DFT results

Crystal; Space group; Case; Functional; Density of states within about 0.2 eV of the Fermi level [states/eV per atom]
HfPtNiIn (110); F4̄3m; 4.5 Å thick film; HSE06; 0.648
SrCaAuAl (110); Amm2; 6.2 Å thick film; r2SCAN; 0.788